Calculated properties

Q: What does DFT (r2SCAN) give for ordered Cd0.5Zn0.5Se (P3m1, No. 156)?
A: The volume is 25.7 Å³/atom.

Q: What does GLLB-SC give for Ca1 Mg2 Sb2 (P-3m1, No. 164) (under biaxial strain of +1% in the (0001) plane)?
A: The hole mass (harmonic mean over directions) is 0.260 m_e.

Task: estimate the rev-vdW-DF2 result for Zn4TaNbN6 (Cm).
Answer: formation energy -0.56 eV/atom

Task: estimate the r2SCAN+D3(BJ)-ATM result for Nb1 P1 Sb1 W1 (Imm2, No. 44).
Answer: calculated band gap 0.00 eV

Q: What does DFT (r2SCAN) give for Hf1 Li2 N2 (P-3m1, No. 164)?
A: The volume is 9.8 Å³/atom.

Task: estimate the PET-OMAD-S (machine-learned potential) result for Al3 N1 P1 Sb1 (P3m1, No. 156).
Answer: shear modulus (Hill average) 17.83 GPa, Young's modulus (Hill average) 49.49 GPa, elastic constant C11 76.40 GPa, elastic constant C12 58.05 GPa, elastic constant C13 70.71 GPa and elastic constant C33 163.8 GPa

Q: What does rVV10 give for TaWSe2Te2 (P3m1)?
A: The formation energy is -0.32 eV/atom.

Q: What does DFT-PBEsol give for Al2 Cu4 Hf1 Zn1 (P4/mmm, No. 123)?
A: The elastic constant C33 is 177.5 GPa, the elastic constant C44 is 81.16 GPa, the Poisson's ratio (Hill average) is 0.306, the longitudinal speed of sound in a polycrystal is 5.094 km/s, the transverse speed of sound in a polycrystal is 2.691 km/s and the elastic Debye temperature is 374.4 K.

Task: estimate the DD-PBE0 result for strontium peroxide (C2/c, No. 15).
Answer: calculated band gap 6.32 eV

Task: estimate the DFT (LDA) result for In4P3As (P3m1) (+1.6% uniaxial strain along [0001]) (remark: doubtful: the result may owe much to the strain of another method's geometry).
Answer: calculated band gap 0.00 eV

Q: What does DFT (r2SCAN) give for Ba2BiTaO6 (R-3) (remark: without LO-TO splitting)?
A: The highest zone-center phonon is 775 cm-1.

Task: estimate the MS-B86bl result for TiAgZnGa (Pmmm).
Answer: formation energy -0.24 eV/atom